First-principles data

- Cs2ZrSe3 (space group Cmcm): r2SCAN+rVV10 rms displacement at 298 K (Cs, a) 0.195 Å, rms displacement at 298 K (Cs, b) 0.172 Å, rms displacement at 298 K (Cs, c) 0.194 Å, rms displacement at 298 K (Zr, a) 0.148 Å, rms displacement at 298 K (Zr, b) 0.111 Å, rms displacement at 298 K (Zr, c) 0.101 Å
- GeSeS (space group Pmm2), electrons: HSE06 + spin-orbit coupling Seebeck coefficient at 600 K (doping 1e+18 per cm³) -476 μV/K, Seebeck coefficient at 600 K (doping 1e+19 per cm³) -286 μV/K, Seebeck coefficient at 600 K (doping 1e+20 per cm³) -143 μV/K, Seebeck coefficient at 600 K (doping 1e+21 per cm³) -60 μV/K